DFT results

Formula & Symmetry & System & Method & Electron affinity [eV] & lab value \\
\hline
β-GaSe & P6$_{3}$/mmc, #194 & isolated sheet, 4 ML & PBEsol+D3(BJ) & 4.2 & GaSe (phase not stated): electron affinity 3.35 eV \\
InAlO3 & C2/m & (100) surface, 12.8 Å film & PBE+D3(BJ) & 4.4 & - \\
CdZnO$_{2}$ (11$\bar{2}$0) & R3m, #160 & 5.0 Å thick film & DFT-PBEsol & 4.6 & - \\
GaAlAs$_{2}$ (11$\bar{2}$0) & P3m1, #156 & 10.0 Å thick film & PBE+D3 & 3.8 & - \\